With MACE-MPA-0 (machine-learned potential), we obtain for Nb2Pb4AlScO12 (Amm2, No. 38) (remark: doubtful: the cell and its end members may not have kept one structure) a mixing enthalpy with respect to Pmm2 ScPb2NbO6 and Pmm2 AlPb2NbO6 of -8.755 meV/atom.